Computed values

Compound  Symmetry  System  Method  Remark  Density of states within about 0.2 eV of the Fermi level [states/eV per atom]  Mean Fermi velocity [10⁵ m/s]  Spin polarisation near the Fermi level [%]  Largest spin moment on one atom [μB]
NiPd  P-6m2, #187  +1.5% (10-10) biaxial strain  SCAN  doubtful: the cells may be in different spin or electronic states, so their differences needn't come from the stated change  0.958  3.508  -71.24  1.023